Calculated properties

r²SCAN shifted to the HSE06 gap gives M-YTaO4 (space group C2/c) a lowest photon energy with direct absorption coefficient α_dir ≥ 1 μm⁻¹ of 6.03 eV, a calculated absorption onset relative to the band gap of 0.28 eV, a lowest photon energy with direct absorption coefficient α_dir ≥ 10 μm⁻¹ of 6.27 eV, an α_dir(589 nm) of 0.00 per μm and a η_max of an ideal 0.5 μm thick solar cell (direct transitions only) of 0.0 %. r²SCAN+U shifted to the HSE06 gap predicts that CsCrAs2O7 (space group P2_1/c, #14) has a lowest photon energy with direct absorption coefficient α_dir ≥ 1 μm⁻¹ of 4.73 eV, a calculated absorption onset relative to the band gap of 0.36 eV, a lowest photon energy with direct absorption coefficient α_dir ≥ 10 μm⁻¹ of 6.04 eV, an α_dir(589 nm) of 0.00 per μm and a η_max of an ideal 0.5 μm thick solar cell (direct transitions only) of 0.0 %. r²SCAN+U shifted to the HSE06 gap gives Zn3MnF8 (space group Cm, #8) a lowest photon energy with direct absorption coefficient α_dir ≥ 1 μm⁻¹ of 5.82 eV, a calculated absorption onset relative to the band gap of 1.39 eV, a lowest photon energy with direct absorption coefficient α_dir ≥ 10 μm⁻¹ of 7.43 eV, an α_dir(589 nm) of 0.00 per μm and a η_max of an ideal 0.5 μm thick solar cell (direct transitions only) of 0.0 %. r²SCAN shifted to the HSE06 gap predicts that SrPtO3 (space group P6_3mc, #186) has a lowest photon energy with direct absorption coefficient α_dir ≥ 1 μm⁻¹ of 4.16 eV, a calculated absorption onset relative to the band gap of 0.50 eV, a lowest photon energy with direct absorption coefficient α_dir ≥ 10 μm⁻¹ of 4.52 eV, an α_dir(589 nm) of 0.00 per μm and a η_max of an ideal 0.5 μm thick solar cell (direct transitions only) of 0.0 %. r²SCAN+rVV10 shifted to the HSE06 gap gives Ba2SeS (space group R-3m, #166) a lowest photon energy with direct absorption coefficient α_dir ≥ 1 μm⁻¹ of 3.11 eV, a calculated absorption onset relative to the band gap of 0.21 eV, a lowest photon energy with direct absorption coefficient α_dir ≥ 10 μm⁻¹ of 3.37 eV, an α_dir(589 nm) of 0.00 per μm and a η_max of an ideal 0.5 μm thick solar cell (direct transitions only) of 3.1 %. r²SCAN+U+rVV10 shifted to the HSE06 gap predicts that Rb5CrCl8 (space group Cmmm, #65) has a lowest photon energy with direct absorption coefficient α_dir ≥ 1 μm⁻¹ of 4.64 eV, a calculated absorption onset relative to the band gap of 0.37 eV, a lowest photon energy with direct absorption coefficient α_dir ≥ 10 μm⁻¹ of 4.83 eV, an α_dir(589 nm) of 0.00 per μm and a η_max of an ideal 0.5 μm thick solar cell (direct transitions only) of 0.0 %. r²SCAN shifted to the HSE06 gap + SOC gives K5TlBr6 (space group C2/m, #12) a lowest photon energy with direct absorption coefficient α_dir ≥ 1 μm⁻¹ of 4.67 eV, a calculated absorption onset relative to the band gap of 0.00 eV, a lowest photon energy with direct absorption coefficient α_dir ≥ 10 μm⁻¹ of 4.72 eV, an α_dir(589 nm) of 0.00 per μm and a η_max of an ideal 0.5 μm thick solar cell (direct transitions only) of 0.0 %. r²SCAN+U shifted to the HSE06 gap gives BiMnVO5 (space group P-1) a lowest photon energy with direct absorption coefficient α_dir ≥ 1 μm⁻¹ of 3.14 eV, a calculated absorption onset relative to the band gap of 0.06 eV, a lowest photon energy with direct absorption coefficient α_dir ≥ 10 μm⁻¹ of 3.51 eV, an α_dir(589 nm) of 0.00 per μm and a η_max of an ideal 0.5 μm thick solar cell (direct transitions only) of 3.0 %. r²SCAN shifted to the HSE06 gap predicts that Rb2Pu3O8(TeO3)2 (space group P-1, #2) has a lowest photon energy with direct absorption coefficient α_dir ≥ 1 μm⁻¹ of 2.86 eV, a calculated absorption onset relative to the band gap of 0.00 eV, a lowest photon energy with direct absorption coefficient α_dir ≥ 10 μm⁻¹ of 3.47 eV, an α_dir(589 nm) of 0.00 per μm and a η_max of an ideal 0.5 μm thick solar cell (direct transitions only) of 6.0 %. r²SCAN shifted to the HSE06 gap predicts that lanthanum tetraphosphate (La2P4O13) (space group C222_1, #20) has a lowest photon energy with direct absorption coefficient α_dir ≥ 1 μm⁻¹ of 7.39 eV, a calculated absorption onset relative to the band gap of 0.01 eV, a lowest photon energy with direct absorption coefficient α_dir ≥ 10 μm⁻¹ of 7.65 eV, an α_dir(589 nm) of 0.00 per μm and a η_max of an ideal 0.5 μm thick solar cell (direct transitions only) of 0.0 %. r²SCAN shifted to the HSE06 gap predicts that LiAsO3 (space group C2/c) has a lowest photon energy with direct absorption coefficient α_dir ≥ 1 μm⁻¹ of 5.50 eV, a calculated absorption onset relative to the band gap of 0.19 eV, a lowest photon energy with direct absorption coefficient α_dir ≥ 10 μm⁻¹ of 6.08 eV, an α_dir(589 nm) of 0.00 per μm and a η_max of an ideal 0.5 μm thick solar cell (direct transitions only) of 0.0 %. r²SCAN+rVV10 shifted to the HSE06 gap gives C16H13ClO2 (space group P2_1, #4) a lowest photon energy with direct absorption coefficient α_dir ≥ 1 μm⁻¹ of 3.16 eV, a calculated absorption onset relative to the band gap of 0.28 eV, a lowest photon energy with direct absorption coefficient α_dir ≥ 10 μm⁻¹ of 3.17 eV, an α_dir(589 nm) of 0.00 per μm and a η_max of an ideal 0.5 μm thick solar cell (direct transitions only) of 2.7 %.